DFT results

KCeVS4 (#11) was studied in r2SCAN+rVV10, where its ρ × λ (worst axis) equals 438 ×10⁻¹⁶ Ω m² and its current spin polarization equals 100 %.

Within r2SCAN+U shifted to the HSE06 gap, Ca2CrNbO6 (#225) is found to have a n∞ of 2.17, an electronic part of the relative permittivity (εel) of 4.72, a refractive index at 589 nm of 2.24, a reciprocal dispersive power of 22, an energy at which direct absorption first reaches 1 per micrometre of 4.24 eV and a calculated optical absorption onset relative to Eg of 1.15 eV.

Sc2AlCrO6 (#146) was studied in r2SCAN+U, where its bulk modulus B0 equals 202 GPa.

La3P2Se (#164) was studied in r2SCAN+rVV10, where its bare intraband plasma frequency ħω_p equals 3.32 eV, its minimum principal-axis bare plasma energy ħω_p,min equals 2.45 eV, its first (lowest) plasmon energy equals 1.27 eV, its transparency window width above the plasmon energy equals 0.59 eV, its total solar absorptance of an opaque surface equals 64 % and its T_lum (film thickness 10 nm) equals 58 %.

Cr2As (#189) was studied in r2SCAN, where its volume dependence of the magnetic moment, ∂ln m/∂ln V equals 1.00 and its bulk modulus −V(∂P/∂V) equals 87.1 GPa.

Within r2SCAN+U, Co2FeSnO6 (#146) is found to have a magnetic moment at the Fe site of 3.98 Bohr magnetons.

Within r2SCAN, BaSr2CaNi (P4/mmm) is found to have a Ca–Ni nearest-neighbor distance of 2.92 Å, a Sr–Ni nearest-neighbor distance of 3.02 Å and a Ba–Sr nearest-neighbor distance of 4.20 Å.

Sr2Pt2Ga (#15) was studied in r2SCAN, where its interband part of Im ε(ω) at a photon energy of 0.5 eV equals 53, its interband part of Im ε(ω) at a photon energy of 0.75 eV equals 40, its interband part of Im ε(ω) at a photon energy of 1 eV equals 30, its interband part of Im ε(ω) at a photon energy of 1.25 eV equals 32, its interband part of Im ε(ω) at a photon energy of 1.5 eV equals 23 and its interband part of Im ε(ω) at a photon energy of 2 eV equals 14.

Within HSE06, BaAg2SiSe2S2 (#5) is found to have a calculated bandgap of 1.5 eV.

Within r2SCAN, Mg2ScPaN4 (P2/m) is found to have an effective hole mass 5° away from the [10−1] direction of 0.56 m₀, a m*h,b of 1.4 m₀ and an effective hole mass 7° away from the [101] direction of 1.6 m₀.

Within r2SCAN, FePt8 (#139) is found to have a nearest-neighbour spacing d(Pt–Pt) of 2.70 Å and a Fe–Pt nearest-neighbor distance of 2.73 Å.

Within r2SCAN, Sc3ZnAl2 (P4/mmm) is found to have a C11 of 115 GPa, a C12 of 61.5 GPa, a C13 of 71.9 GPa, a C33 of 102 GPa, a C44 of 91.8 GPa and a C66 of 89.6 GPa.